compound, symmetry, functional, calculated energy band gap [eV]
ZrSi4C5, P3m1, HSE12, 1.9